At the DFT-LDA level, substitutional iodine on the selenium site (I<sub>Se</sub>) (next to 3 W) in WMoSe<sub>2</sub>Te<sub>2</sub> (P3m1) (substituted fraction x = 1/8) shows a calculated largest eigenvalue gap in the neighborhood of the Fermi level of 0.393 eV and a calculated highest occupied to lowest unoccupied eigenvalue gap of 0.000 eV.

At the DFT (PBE) level, CaGaN (P4/nmm) (remark: doubtful: it includes the strain energy of another functional's geometry) shows a formation enthalpy of -0.6 eV/atom.

At the DFT-LDA level, substitutional gallium on the platinum site (Ga<sub>Pt</sub>) (4-fold site) in Pt<sub>2</sub>HgSe<sub>3</sub> (P-3m1) (substituted fraction x = 1/12) shows a N(E) within ~0.4 eV of E<sub>F</sub> of 0.200 states/eV per atom.

According to TPSS, anti-rutile Ti<sub>2</sub>N has a N(E) within ~0.4 eV of E<sub>F</sub> of 0.515 states/eV per atom.